Simulation summary

According to ωB97M-V/C-PCM//B3LYP-D4, the aqueous cleavage of the W-O bond of WO2(OH)-OWO2OH (a cluster model of WO3) by F⁻ (1 further explicit water, etchant at 1 mol/L, a path on which the metal first binds the new group) (remark: this method missed its lab check; includes the metal's uptake of water; the metal may hold too few waters; with so few waters the separated reactants lie too high, so the etchant seems too reactive; forms with a further bridge, which can be much lower, were left out) has a Gibbs free energy of association of the separated reactants into the reactant complex at 25 °C of -86.5 kJ mol⁻¹, a Gibbs free energy of the first transition state (W-F bond formation and H transfer) relative to the separated reactants at 25 °C of -93.5 kJ mol⁻¹, a Gibbs free energy change from the separated reactants to the bond-intact intermediate bearing a new non-water ligand on the metal center at 25 °C of -128.9 kJ mol⁻¹ and a ΔG of the product complex vs. separated reactants (25 °C) of -88.0 kJ mol⁻¹.
According to ωB97M-V/C-PCM//B3LYP-D4, cleavage of SiH(NH2)2-H at its Si-H bond by the OH⁻ anion in water, a cluster model of hydrogen-rich nitride or polysilazane (explicit solvation by 3 further H2O, 1 mol dm⁻³ etchant, by an associative mechanism) (remark: this method missed its lab check) has a Gibbs free energy of association of the separated reactants into the reactant complex at 25 °C of 41.8 kJ mol⁻¹, a Gibbs free energy of the first transition state (Si-O bond formation and H transfer) relative to the separated reactants at 25 °C of 60.8 kJ mol⁻¹, a Gibbs free energy at 25 °C of adduct intermediate Int1 referenced to the infinitely separated reactants of 22.0 kJ mol⁻¹, a free energy of the second transition state (Si–H bond breaking) relative to the isolated reactants at 25 °C of 49.4 kJ mol⁻¹, a Gibbs energy of the 2nd intermediate with respect to the infinitely separated reactants at 25 °C (bond ruptured, new group attached to the centre) of 16.5 kJ mol⁻¹ and a free energy of the H-transfer transition state TS3 relative to the isolated reactants at 25 °C of 21.3 kJ mol⁻¹.
According to PBE0-D3(BJ)/SMD//B3LYP-D4, neutral aqueous hydrolysis of Si(OSiH3)F2–OSiH3 (a cluster mimicking SiO2) at the Si–O bond (model with 6 extra explicit waters, reacting associatively in pure water) (remark: this method missed its lab check) has a Gibbs free energy of association of the separated reactants into the reactant complex at 25 °C of 29.6 kJ mol⁻¹, a first transition-state free energy referenced to the reactants at infinite separation (silicon–oxygen bond formation, 25 °C) of 40.5 kJ mol⁻¹, a Gibbs free energy at 25 °C of adduct intermediate Int1 referenced to the infinitely separated reactants of 22.9 kJ mol⁻¹, a Gibbs energy ΔG of the 2nd intermediate (addition complex) relative to the infinitely separated reactants at 25 °C of 21.1 kJ mol⁻¹, a ΔG(TS3, Si–O cleavage + H transfer) vs. separated reactants at 25 °C of 45.1 kJ mol⁻¹ and a ΔG of the product complex vs. separated reactants (25 °C) of 24.3 kJ mol⁻¹.
According to LC-ωPBE-D3(BJ)/SMD//B3LYP-D4, F⁻-induced Si–N bond scission in Si(OH)3-NHSi(NH2)3 (a cluster representing silicon nitride) in water (explicit solvation by 3 further H2O, 1 mol dm⁻³ etchant, by an associative mechanism) (remark: this method missed its lab check) has a Gibbs free energy of association of the separated reactants into the reactant complex at 25 °C of 20.0 kJ mol⁻¹, a first transition-state free energy referenced to the reactants at infinite separation (silicon–fluorine bond formation, 25 °C) of 55.1 kJ mol⁻¹, a Gibbs free energy at 25 °C of adduct intermediate Int1 referenced to the infinitely separated reactants of 45.9 kJ mol⁻¹, a free energy of the second transition state (2 hydrogen transfers) with respect to the isolated reactants at 25 °C of 75.2 kJ mol⁻¹, a Gibbs energy ΔG of the 2nd intermediate (addition complex) relative to the infinitely separated reactants at 25 °C of 52.2 kJ mol⁻¹ and a G_rel of the 3rd TS (Si-N bond-breaking step, T = 25 °C, zero at isolated reactants) of 64.1 kJ mol⁻¹.
According to ωB97M-V/SMD//B3LYP-D4, the aqueous cleavage of the Si-Si bond of Si(OH)-Si at a corner of a ten-atom cage cut from silicon and capped with H, as on a (111) face (a cluster model of silicon) by HF with H3O⁺ (associative mechanism, 3 additional explicit waters, preformed etchant complex at 1 mol/L) (remark: this method missed its lab check) has a Gibbs free energy of association of the separated reactants into the reactant complex at 25 °C of 20.3 kJ mol⁻¹, a Gibbs free energy of the first transition state (Si-F bond formation and H transfer) relative to the separated reactants at 25 °C of 82.0 kJ mol⁻¹, a Gibbs free energy of the intermediate (adduct) relative to the separated reactants at 25 °C of 71.9 kJ mol⁻¹, a Gibbs energy at 25 °C of the second activated complex (Si–Si bond scission and 3 hydrogen transfers) taking the separated reactants as zero of 109.9 kJ mol⁻¹ and a ΔG of the product complex vs. separated reactants (25 °C) of -70.5 kJ mol⁻¹.
According to PBE0-D3(BJ)/SMD//B3LYP-D4, aqueous Si–N bond cleavage in Si(NH2)2F-NHSiH3 (Si3N4 cluster model) by H2O with the assistance of H2SO4 (associative mechanism, 3 additional explicit waters, preformed etchant complex at 1 mol/L) (remark: this method missed its lab check) has a Gibbs free energy of association of the separated reactants into the reactant complex at 25 °C of -9.9 kJ mol⁻¹ and a first transition-state free energy referenced to the reactants at infinite separation (silicon–oxygen bond formation, 25 °C) of 0.0 kJ mol⁻¹.
According to r2SCAN-D4/SMD//B3LYP-D4, the aqueous cleavage of the Ge-Si bond of Ge(SiH3)2(OH)-SiH3 (a cluster model of SiGe) by water (helped by H3PO4) (3 further explicit waters, etchant at 1 mol/L, direct path with no adduct) (remark: this method missed its lab check) has a Gibbs free energy of association of the separated reactants into the reactant complex at 25 °C of 14.2 kJ mol⁻¹, a ΔG(25 °C) for separated reactants → TS (Ge–Si cleavage with Ge–O formation and 2 H transfers) of 160.1 kJ mol⁻¹ and a ΔG of the product complex vs. separated reactants (25 °C) of 4.6 kJ mol⁻¹.
According to ωB97M-V/SMD//B3LYP-D4, Ge–H oxidation in GeH(SiH3)2–H (SiGe cluster model) by H2SO5(aq) (concerted oxidation pathway, 3 extra explicit waters, 1 mol L⁻¹ pre-associated etchant) (remark: this method missed its lab check) has a Gibbs free energy of association of the separated reactants into the reactant complex at 25 °C of 33.5 kJ mol⁻¹ and a ΔG of the product complex vs. separated reactants (25 °C) of -352.3 kJ mol⁻¹.